First-principles data

compound	space group	method	cell volume per atom [A^3/atom]
Y₃Pd₄Ge₆	P2₁/m, #11	DFT (r2SCAN)	18.9